Simulation summary

[DFT-HSE06] zinc-blende GaAs, Nb_Ga, neutral charge state, spin magnetic moment 2 μB (remark: from a small supercell, whose images affect the defect strongly): d(Nb–As) for the 4 closest As atoms = 2.53 Å, Nb–As bond-stretching stiffness for each of the 4 As atoms closest to Nb = 8.6 eV/Å²